Simulation summary

Calculations on Mo substituting for one Ti atom 1.0 Å beneath the Si-terminated (021) surface of C49-TiSi2 (a < c < b axis convention) with RPBE on rescaled rev-vdW-DF2 geometries (remark: the same calculation in rev-vdW-DF2 missed its lab check on pure metals; the real surface would probably be partly covered by its own adatoms) yield a reaction energy ΔE for host + Mo(s) → Mo-substituted host + Ti(s) of 0.59 eV and a solute segregation energy (zero at the corresponding site 4.5 Å deep, negative where this site is more stable) of -0.35 eV.